Calculated properties

Compound; Symmetry; System; experiment; Functional; Remark; Result
inverse perovskite Sc₃InN; -; P atom occupying a N lattice site, 1 in 8; -; GGA-PBEsol; -; density of states within about 0.4 eV of the Fermi energy 0.469 states/eV per atom
cubic tantalum carbide; -; Mg atom occupying a Ta lattice site, 1 in 16; -; r²SCAN; doubtful; ΔE_sub 1.54 eV
WRu5; P-62m; (10-10) surface, 12.2 Å film; -; GGA-PBEsol; -; E_vac − EF 4.56 eV
Sr2Au; Pnnm; neutral Sr vacancy, 24-atom cell, Au-rich; -; PET-MAD-S 1.6 (machine-learned potential); -; energy of formation 1.11 eV
V₅MnFe₄; #123; -; -; SevenNet-0 (machine-learned potential); -; "elastic stiffness constant C44 25.80 GPa; VRH Poisson's ratio 0.428; longitudinal wave speed cL in a polycrystal 5.709 km s⁻¹; polycrystalline transverse sound velocity 2.030 km s⁻¹; elastic Debye temperature θD 300.7 K"
chromium disilicide; #70; -; "CrSi2 (C40, P6222): hole mass = 5 m_e (density-of-states, approximate); CrSi2 (P6222): smallest direct gap = 0.67 eV (optical absorption)"; HSE12s; -; "calculated Eg^dir 1.039 eV; directional harmonic mean hole mass ⟨1/mh*⟩⁻¹ 1.228 m_e"
Cs₂K₂CdP₂; #166; (112̄0) surface, 14.4 Å film; -; SevenNet-0 (machine-learned potential); -; γ_surf 0.18 J/m2
Ni12Sn3Bi; P4/mmm; -; -; PBEsol+DMFT; -; "maximum long-time d-shell magnetic moment in the paramagnetic phase 0.077 Bohr magnetons; maximum short-time (τ = 0) d-shell moment 0.989 Bohr magnetons"
Cu₃NbS₃Se; #160; Co atom occupying a Cu lattice site, 1 in 12; -; HSE06; doubtful: it includes the strain energy of another functional's geometry; ΔE_sub -0.30 eV
Cu₂GeTeSe₂; #36; -; -; HSE06; -; median ħω of optical transitions 3.681 eV
Rh3CuAl2; P4/mmm; -; -; HSE06; -; density of states within about 0.4 eV of the Fermi energy 0.336 states/eV per atom
CdZn₅S₅Se; #8; neutral S monovacancy (site 4 of 5), 36-atom cell, from the pure elements; -; r²SCAN+D4; -; energy of formation 4.20 eV
K₄SrCd₃Bi₄; #121; -; -; r²SCAN; doubtful; directional harmonic mean hole mass ⟨1/mh*⟩⁻¹ 0.153 m_e
ordered Mg₀.₇₅Zn₀.₂₅O; #15; neutral Zn-on-Mg antisite (site 2 of 2), 32-atom cell, from the pure elements; -; vdW-DF-C09; doubtful: it includes the strain energy of another functional's geometry; energy of formation 2.64 eV
NbCo₃; #166; -; -; r²SCAN; -; mean atomic volume 11.7 Å3/atom
Ta₂WMoO₁₁; #160; atomically thin sheet, 1 layer; -; r²SCAN+rVV10; -; E_f -2.54 eV/atom
Sr3CaAl8; P3m1; -; -; r²SCAN+rVV10; -; density of states within about 0.4 eV of the Fermi energy 0.452 states/eV per atom
Mg₆SeSTe₄; #8; -; -; WC; -; conduction-band effective mass 0.19 m_e
lead titanate; #12; (0 1 0) surface, 7.6 Å film; -; GGA-PBEsol; -; calculated Eg^dir 2.474 eV
Cd₃SSeTe; #9; Br atom occupying a Te lattice site, 1 in 6; -; HSE06; -; "calculated max. energy gap near EF 1.344 eV; calculated HOMO-LUMO energy gap ΔEHL 0.000 eV"
Ti₃TaC₂As₂; #156; B atom occupying a C lattice site (next to 6 Ti), 1 in 8; -; GGA-PBEsol; -; density of states within about 0.4 eV of the Fermi energy 0.463 states/eV per atom
KScTe₄; #125; -; -; GGA-PBEsol; -; bulk modulus B 32 GPa
TiTaMo₄; #65; (0 1 0) surface, 19.1 Å film; -; GGA-PBEsol; -; density of states within about 0.2 eV of the Fermi energy 1.034 states/eV per atom
V; Im-3m; (001) surface, 10.4 Å film; V (bcc, Im-3m): mean surface energy = 2.5 J/m²; PET-OMat-S (machine-learned potential); -; γ_surf 2.41 J/m2